Simulation summary

ordered GeTe0.5Se0.5 (space group Pmc21, no. 26), 2D sheet, 2L / rev-vdW-DF2 (remark: doubtful: the cells may differ in a second way, such as a distortion that only some of them made, so their differences needn't come from the stated change) / ionization energy: 4.41 eV
antifluorite dirhodium phosphide, neutral Va_P, supercell of 24 atoms, under rhodium-rich conditions / DFT-PBE / formation energy: 2.74 eV
Zn2NiPd(110) (space group Pmmm, no. 47), 8.6-Å-thick slab / DFT-r2SCAN / theoretical band gap: 0.00 eV
GeSiCSn (space group R3m) / DFT-PBEsol / density of states within about 0.2 eV of the Fermi level: 0.050 states/eV per atom
pyrite-type silicon diphosphide (space group Pa-3, no. 205), neutral Va_Si, supercell of 24 atoms, under phosphorus-rich conditions / PBEsol+D3(BJ) (remark: doubtful: it includes the strain energy of another functional's geometry) / formation energy: 2.83 eV
Li2CuO2 (space group Immm), (010) surface, 7.4 Å film / DFT-PBE / work function: 3.52 eV
L11 CuNi(11-20) (space group R-3m, no. 166), 4.9-Å-thick slab / DFT-PBEsol / mean distance to the nearest neighbour: 2.393 Å / distance between the film's outermost nuclei: 3.651 Å / shortest distance between two atoms: 2.371 Å
tungsten tetraboride (space group Immm, no. 71), Si_B, +1.5% biaxial strain in the (001) plane, 1/32 doping / r2SCAN+SOC / density of states within about 0.4 eV of the Fermi level: 0.109 states/eV per atom
IrNi3Ge2Si2(100) (space group I4mm, no. 107), 4.6-Å-thick slab / DFT-r2SCAN (remark: doubtful) / density of states within about 0.2 eV of the Fermi level: 0.401 states/eV per atom
MoTiC (space group I-4m2, no. 119), N_C (next to 2 Mo and 4 Ti), dopant: N, 10% / DFT-r2SCAN / density of states within about 0.4 eV of the Fermi level: 0.602 states/eV per atom
gallium(III) nitride(10-10), 11.2-Å-thick slab / HSE06@PBE / theoretical band gap: 2.65 eV; vs experimental value: bulk GaN (P63mc): band gap = 3.5 eV (bulk)
In6PAs4Sb (space group Pm, no. 6), neutral In_As (site 1 of 4), 24 atoms/cell / DFT-r2SCAN / mean outward shift of the defect site's first shell of neighbours: 0.123 Å / largest shift of a host atom: 0.169 Å
Hf2Si3C5 (space group P3m1, no. 156) / HSEsol / theoretical widest gap near the Fermi level: 1.787 eV / theoretical gap between filled and empty levels: 1.787 eV
CsCl-type OsTi / DFT-PBEsol / theoretical band gap: 0.00 eV; vs experimental value: band gap = 0 eV (B2, a metal, no gap)
SnGe2S6 (space group C2, no. 5) / DFT-PBEsol / volume: 23.9 Å³/atom
cementite-type Pd3P, Te_P, substitution level 1/8 / r2SCAN+D3(BJ)-ATM / substitution energy: 1.71 eV